With rev-vdW-DF2, we obtain for a parallel bilayer of WS2 midway between AbA BcB and AbA CaC stacking (under a vertical pressure of 4 GPa, sites lettered from the bottom, anions in capitals) (remark: not checked against measurements; sensitive to the choice of valence shells) a relative enthalpy ΔH with respect to AbA BcB stacking of 38.14 meV per unit cell and a vertical distance between the nearest atomic planes of adjacent layers of 2.828 Å. Calculations on an AbA AbA-stacked MoSe$_2$ bilayer at 0° twist (P = 8 GPa along the layer normal, ABC notation starting at the bottom, uppercase for anion sites) with rev-vdW-DF2 (remark: not checked against measurements; sensitive to the choice of valence shells) yield a relative enthalpy ΔH with respect to AbA BcB stacking of 357.45 meV per unit cell and a vertical distance between the nearest atomic planes of adjacent layers of 3.239 Å.